DFT results

Compound & Symmetry & Method & Calculated lowest direct bandgap [eV] \\
\hline
Li2V7Si4S16 & Pm, no. 6 & HSE06 & 2.74 \\